First-principles data

[LAK on r²SCAN geometries] In-Ga-Zn oxide (amorphous, 1:3:6 metal atomic ratio), Zn atom (neighbours O at 1.95, 1.96 and 1.97 Å; H at 1.64 Å; nearest metal Zn at 2.77 Å; 1.64 Å from the defect) at interstitial H (charge -1; as H on metal; nearest metals Zn at 1.6 Å, Zn at 1.7 Å, Ga at 2.3 Å, Zn at 2.9 Å and Zn at 3.0 Å) (remark: such values missed their lab check; a learned potential made the glass; usually not the lowest form at this charge): ⁶⁷Zn C_Q = 19.3 MHz, EFG tensor asymmetry = 0.35
[TASK on r²SCAN+rVV10 geometries] Mo/o-Hf0.5Zr0.5O2/Mo stack in short circuit ((001)-oriented Pca2_1 film, (110)-oriented metal), 8 cation planes thick, ordered alloy, bcc Mo strained to fit the film, abrupt single-domain model, polarization counted from cubic fluorite, with 1 O added for each outermost cation at its top interface, polarized away from the top interface (remark: the same calculation in HSE06 missed its lab check): electron Schottky barrier height with polarization pointing away from the interface = 2.36 eV, electron barrier height for polarization directed toward the interface = 1.70 eV, depth of the valence-band maximum below the electrode Fermi level (P away from the interface) = 2.96 eV, φBp at the interface where P points from the film into the electrode = 3.62 eV
[transition-state theory on optB88-vdW//r²SCAN+rVV10] wurtzite CoO(0001) with 5.7 bridging OH per nm² (a model of cobalt's native oxide), HfCl4 adsorbed on a full inhibitor layer of butanethiol (bound by BuSH + OH* → C4H9S* + H2O; 5.7 per nm²), 1.40 nm² cell, gas at 10 Pa (remark: not checked against measurements; this method nearly closes the oxide's gap; with estimated vibrations): log10 of the equilibrium fractional coverage by the intact molecule at 250 °C, ignoring reactions = -9.3
[BEEF-vdW + harmonic transition-state theory on rescaled rev-vdW-DF2 geometries and vibrations] inward diffusion of B at the Cu(111) surface, 2.0 B atoms/nm², from its most stable site up to 2.15 Å deep to that 2.15 to 4.3 Å deep (remark: not checked against measurements): log10 k (k in s⁻¹) at 200 °C = 0.9, log10 k (k in s⁻¹) at 300 °C = 3.0, log10 k (k in s⁻¹) at 400 °C = 4.5
[r²SCAN] layered hexagonal (held flat) AlN with Gd on 41.7% of the cation sites, stress-free, one quasi-random Al28Gd20N48 cell (remark: not checked against measurements): total energy difference with respect to the wurtzite phase = 200.7 meV per formula unit
[r²SCAN+rVV10] polar orthorhombic (Pca21) Hf0.5Zr0.5O2 with N on 6.25% of the anion sites and compensating vacancies on 3.12% of the O sites, stress-free, one quasi-random Hf16Zr16O58N4 cell, single domain, axis 1 the long one and 3 along the polarization as counted from fluorite (remark: not checked against measurements): piezoelectric charge coefficient (d31) = 1.7 pm/V, piezoelectric charge coefficient (d32) = -3.3 pm/V, piezoelectric charge coefficient (d15) = -0.3 pm/V, piezoelectric charge coefficient (d24) = 13.3 pm/V
[r²SCAN+rVV10//rev-vdW-DF2] SiH2OH adsorbed on W(110) (remark: the same calculation in rev-vdW-DF2 missed its lab check): formation energy E_f with respect to gaseous H2O, SiH4 and H2 = -3.52 eV
[HSE06 ΔSCF on r²SCAN+rVV10 geometries] hydroxylated monoclinic HfO2(001), with 7.6 bridging OH per nm², Hf atom (in C6H16HfN2; bonded to 2 N, and to 3 O of the surface) of the adsorbed product of the step O-H* + O-Hf(NEtMe)3* → (O)2Hf(NEtMe)2* + HNEtMe (earlier: Hf(NEtMe)4 binds at O-H and loses NEtMe as HNEtMe), coverage 0.95 per nm² (remark: its lab check passed, but had no case like this; its calibration, in a metal, may not carry over; the product may have lower forms; less sure for a transition metal in a compound): Hf 4f7/2 BE (vs. E_vac of the adsorbate-free surface, one-point calibration to experiment) = 20.85 eV
[r²SCAN] interstitial O in amorphous In-Zn oxide (In:Zn = 1:3), at a site where it rests at charge 0 as a peroxide ion, with O bonded to Zn at 2.08 Å, In at 2.27 Å, and O bonded to Zn at 2.02 Å, Zn at 2.02 Å, Zn at 2.05 Å, Fermi level at the conduction band minimum, against ½O2 (remark: a learned potential made the glass; not checked against measurements, and a related check on crystals missed; one site in one model): formation energy in charge state 0 = 0.78 eV
[r²SCAN on r²SCAN+rVV10 geometries] wurtzite AlN with Zr replacing Al at the 180° domain wall on (10-10), IDB* zigzag inversion boundary, net charge +1 on the defect, defect density on the wall 1 per 93 Å², wall moving as a whole flat front (remark: not checked against measurements): total barrier to moving the same area of domain wall with no defect present = 3.110 eV
[dielectric-dependent r²SCAN hybrid on r²SCAN geometries] Si in Fd-3m, Ga on Si's site at the Lomer edge dislocation, Burgers vector 1/2⟨110⟩, line along ⟨110⟩, glide plane (001), core structure: 5/7 ring, one defect per 15.4 Å of line (remark: the same calculation in r2SCAN missed its lab check; the crystal between the cell's cores is strongly sheared): defect–dislocation interaction energy at defect charge q = -1, with attraction counted as positive = 0.79 eV
[CCSD(T)//PBE0-D3(BJ)] the gas-phase reaction GeMe3(OEt) → GeMe3 + OEt (remark: not checked against measurements): bond dissociation enthalpy at 298 K = 401.7 kJ/mol
[r²SCAN+rVV10//rev-vdW-DF2] H-transfer step from adsorbed CH3CH to the Mo(110) surface, CH3CH* → CH3C* + H* (remark: not checked against measurements): surface reaction energy ΔE, each adsorbate in its own cell = -0.83 eV
[scalar-relativistic r²SCAN] two-atom system of uncharged Co and Y in free space, energy: CM frame, scattering: classical, potential: repulsive part, state: lowest found (remark: not checked against measurements): σm at 100 eV = 3.56 Å², σm at 300 eV = 2.33 Å², σm at 1000 eV = 1.35 Å², σm at 3000 eV = 0.700 Å²
[scalar-relativistic LDA] two-atom system of uncharged Rh and Re in free space, energy: CM frame, scattering: classical, potential: repulsive part, state: lowest found (remark: not checked against measurements): σm at 100 eV = 4.74 Å², σm at 300 eV = 3.26 Å², σm at 1000 eV = 1.97 Å², σm at 3000 eV = 1.11 Å²
[r²SCAN+rVV10 on rescaled rev-vdW-DF2 geometries] Ni substituting for one W atom at a depth of 3.1 Å in Si-terminated tetragonal WSi2(112) (remark: the same calculation in rev-vdW-DF2 missed its lab check on pure metals): substitutional incorporation energy of Ni from its ferromagnetic elemental solid, with the displaced W placed in solid W = 0.99 eV, segregation energy ΔE_seg referenced to a like site 5.1 Å beneath the surface (negative values favour this site) = -0.59 eV
[optB88-vdW//rev-vdW-DF2] RuOF2(ads) on Ru(0001) (remark: the same calculation in rev-vdW-DF2 missed its lab check; some starts fell apart, so it may be short-lived): adsorption energy (negative values indicate binding) = -4.20 eV, formation energy ΔEf with respect to solid ruthenium and gaseous HF, H2O and H2 = -0.05 eV
[LAK + Boltzmann transport with a constant mean free path] NaAuIn2 in Cmcm, r2SCAN-optimized geometry with lattice parameters a < c < b (remark: not checked against measurements): three-axis average of the transverse orbital MR at a field-mean free path product of 100 T nm = 2.6 %, three-axis average of the transverse orbital MR at a field-mean free path product of 1000 T nm = 54 %, orbital Δρ∥/ρ0 averaged over three axes at Bℓ = 100 T·nm = 1.2 %, orbital Δρ∥/ρ0 averaged over three axes at Bℓ = 1000 T·nm = 26 %
[LAK on r²SCAN geometries] In-Ga-Zn oxide (amorphous, 1:2:1 metal atomic ratio), O atom (bonded to 1 In and 2 Ga; to 1 In, 2 Ga and 1 Zn without the defect; 1.90 Å from the defect) at interstitial H (charge +1; as a hydroxyl; nearest metals Ga at 2.4 Å, In at 2.6 Å, In at 2.7 Å, In at 2.9 Å and In at 3.0 Å) (remark: such values missed their lab check; a learned potential made the glass; the sign means little, as η is near 1): C_Q (e²qQ/h) of ¹⁷O = 3.60 MHz
[transition-state theory on ωB97M-V//r²SCAN+rVV10] OH-terminated amorphous SiO2 (4.1 OH nm⁻²), reaction O-[C4H12NSi]* + HfCl4 → O-HfCl3* + [C4H12NSi]Cl at a full inhibitor layer of bis(dimethylamino)dimethylsilane (bound by SiMe2(NMe2)2 + H* → SiC4H12N* + C2H7N; 2.1 per nm²), less one molecule per cell,, 1.45 nm² slab cell, gas phase at 10 Pa (remark: not checked against measurements; one patch of a glass that a learned potential made; the reference layer relaxed to a lower form; the slab has a lower form; with estimated vibrations): log10 k_fwd (k_fwd in s⁻¹, adsorbed reactant) at 250 °C = -6.3
[HSE06 on r²SCAN geometries] amorphous Ga-Zn oxide (Ga:Zn = 2:1), Ga atom (neighbours O at 1.83, 1.84 and 1.97 Å; nearest metal Zn at 2.70 Å; 1.96 Å from the defect) with the most spin in its sphere at an O vacancy (charge +1; the missing O was bonded to 3 Ga; nearest metals Ga at 1.5 Å, Ga at 2.0 Å, Ga at 2.9 Å, Zn at 3.4 Å and Ga at 3.5 Å) (remark: not checked against measurements; a learned potential made the glass; this method's Ga and In couplings were 30 to 70% too small in two measured radicals; the isotropic part lacks core polarization; this form is never the stable one in HSE06): isotropic hyperfine parameter for ⁶⁹Ga = 1117 MHz, smallest-magnitude ⁶⁹Ga A-tensor principal value = 1052 MHz, ⁶⁹Ga hyperfine principal value (intermediate in magnitude) = 1055 MHz, largest-magnitude ⁶⁹Ga A-tensor principal component = 1245 MHz
[r²SCAN] non-crystalline In2O3, O atom (bonded to 3 In; to 4 In without the defect; 3.65 Å from the defect) at an O vacancy (charge 0; the missing O was bonded to 3 In; nearest metals In at 1.5 Å, In at 2.0 Å, In at 2.3 Å, In at 3.4 Å and In at 3.6 Å) (remark: not checked against measurements; a learned potential made the glass; it may ionize in a larger cell; with the core hole its sign may differ): initial-state contribution to the O 1s binding energy shift from the average over O atoms in the defect-free film = -0.18 eV, ΔEB(O 1s, initial state) with respect to the same site in the defect-free cell = -0.23 eV
[HSE] V-for-Mo substitution in freestanding monolayer 2H-MoS2 (remark: such sites, shapes and spins missed their lab check): total spin magnetisation (q = -1) = 0.0 μ_B, nearest-neighbour V–S distance in charge state -1 = 2.33 angstrom, V Bader charge, charge state -1 = 1.47 e
[HSE] hydrogen interstitial close to the amorphous HfO2/amorphous In3GaZn2O8 interface, depth of 0.1 Å in amorphous HfO2 from interface 2, 1 O neighbor(s) in charge state +1, 1 Hf and 1 In neighbor(s) in charge state -1 (remark: one site in one model; a metastable level; its depth differs with its charge; this method missed its lab check; includes rebonding): mass-weighted displacement ΔQ between charge states 0 and -1 = 7.6 amu^½ Å
[LAK on r²SCAN geometries] F-43m InP containing 3.1×10²⁰ cm⁻³ of Si_P defects (1.56% of P sites), periodic doping, neutral charge state, lattice vectors held at pristine r2SCAN+rVV10 values, SOC off (remark: not checked against measurements): depth of EF below the valence-band edge for rigid undoped-host bands with the same hole count = 0.106 eV, DOS(EF) of the pristine host under equivalent rigid-band hole doping = 4.4e+21 per eV per cm³
[PBEsol on r²SCAN+rVV10 geometries] BaSnO3 in its perovskite form, coherently strained (001) film, biaxial ε∥ = -3%, I4/mcm symmetry, referred to pseudocubic axes with b ≥ a (remark: not checked against measurements): avg. O Born effective charge (BEC, aa component) = -2.38 e, bb component of the Born effective charge tensor averaged over O sites = -2.38 e, avg. O Born effective charge (BEC, cc component) = -2.43 e
[LAK on r²SCAN geometries] a-InGaZnO4 (cooling rate 270 K/ps), Ga atom (bonded to 4 O; 3.73 Å from the defect) at an O vacancy holding two H (charge +2; as one H on metal and a hydroxyl; the missing O was bonded to 2 In and 2 Ga; nearest metals Ga at 1.8 Å, In at 2.0 Å, Ga at 2.4 Å, In at 2.6 Å and In at 3.7 Å) (remark: such values missed their lab check; a learned potential made the glass): gallium-71 quadrupolar coupling C_Q = 17.7 MHz
[r²SCAN+rVV10] a free-standing (111) film of 5 cation layers cut from polar orthorhombic (Pca21) ZrO2, polar axis c, with 5 H2O taken up on each face per 46 Å² cell (remark: not checked against measurements): ΔE_bulk of the parent phase relative to the m-phase (P21/c) = 34.8 meV per cation
[r²SCAN + a Boltzmann size-effect model] Heusler Cu2ZrAl, (111) single crystal, transport along [10-1], fully diffuse surface scattering (p = 0) (remark: not checked against measurements; its bulk resistivity comes from a calculation that missed its lab check): resistivity of a 5 nm wide square wire at 295 K = 43.9 μΩ·cm, resistivity of a 10 nm wide square wire at 295 K = 29.6 μΩ·cm, resistivity of a 20 nm wide square wire at 295 K = 22.8 μΩ·cm
[rev-vdW-DF2] cyclic surface species cyclo[CCCH2CHCHCCHCH] on the mixed aluminum/iridium-terminated IrAl(110) face: d(C_ads–Ir_surf), shortest = 1.95 angstrom, d(C_ads–Al_surf), shortest = 2.14 angstrom, d_max(C-C) within the adsorbate = 1.54 angstrom
[r²SCAN with spin–orbit coupling] LiBaGe2 in Pnma, r2SCAN-relaxed structure, b < a < c: resistivity–mean free path product for transport along a, constant-λ approximation = 24.1 ×10⁻¹⁶ Ω m², b-axis ρ₀λ figure of merit in the constant-mean-free-path approximation = 30.5 ×10⁻¹⁶ Ω m², ρλ along the c axis at constant λ = 356 ×10⁻¹⁶ Ω m², ρλ product (constant mean free path, from the direction-averaged conductivity) = 38.9 ×10⁻¹⁶ Ω m²
[GGA-PBEsol] Cu at the Σ9 (114)[1-10] symmetric tilt grain boundary in fcc Rh, one solute atom per 1.23 nm² (remark: only its sign in r2SCAN was checked against measurements; the fracture surfaces are metastable): ΔW_sep per solute atom (Rice-Wang), solute at the most stable site of either fracture surface, negative for embrittlement = -0.46 eV